DFT results

Co3CrO8 [Cc]
functional: r2SCAN+U
ΔEf: -1.10 eV/atom

BeGeSb2 [I-42d]
functional: r2SCAN+rVV10
ΔEf: 0.01 eV/atom

C11H12O5N2 [P1]
functional: r2SCAN+rVV10
ΔEf: -0.28 eV/atom

CsCdNpTe3 [Cmcm]
functional: r2SCAN+rVV10
ΔEf: -1.17 eV/atom

Cs3Pu2HfTe6 [C2/m]
functional: r2SCAN+rVV10
ΔEf: -1.34 eV/atom

EuPdSn [Pnma]
functional: r²SCAN
ΔEf: -0.86 eV/atom

La2Ni4RhSb3 [P-4m2]
functional: r²SCAN
ΔEf: -0.65 eV/atom

EuH2 [P63/mmc]
functional: r²SCAN
ΔEf: -0.65 eV/atom

Zr4SiC2P [P-6m2]
functional: r²SCAN
ΔEf: -1.04 eV/atom

Ca3Ni2Pd7 [R-3m]
functional: r²SCAN
ΔEf: -0.48 eV/atom

YCu2In3 [P6/mmm]
functional: r²SCAN
ΔEf: -0.20 eV/atom

Pd8AgAs2 [C2/m]
functional: r²SCAN
ΔEf: -0.25 eV/atom

Co2NiAlC [P4/mmm]
functional: r²SCAN
ΔEf: -0.11 eV/atom

LaY2SnC [P4/mmm]
functional: r²SCAN
ΔEf: -0.68 eV/atom

Nb2C [Pnnm]
functional: r²SCAN
ΔEf: -0.58 eV/atom
lab value: Nb2C (β): formation enthalpy = -195 kJ/mol, or -0.674 eV/atom (298.15 K)

BiPd2Te2 [P63/mmc]
functional: r2SCAN+rVV10
ΔEf: -0.34 eV/atom

KAcSiSe4 [P21/m]
functional: r2SCAN+rVV10
ΔEf: -1.52 eV/atom

K3AmO4 [P2/c]
functional: r²SCAN
ΔEf: -2.12 eV/atom

AgIn12Ga6 [R-3]
functional: r²SCAN
ΔEf: 0.06 eV/atom

bilayer iridate Sr3Ir2O7 [I4/mmm]
functional: r²SCAN
ΔEf: -1.99 eV/atom

Ba2CaSbO6 [R-3]
functional: r²SCAN
ΔEf: -2.54 eV/atom

La4Bi2AsS [Imma]
functional: r2SCAN+rVV10
ΔEf: -1.69 eV/atom

AgCO3 [C2/c]
functional: r²SCAN
ΔEf: -0.92 eV/atom

Ca3LaTe4 [Cmmm]
functional: r2SCAN+rVV10
ΔEf: -1.87 eV/atom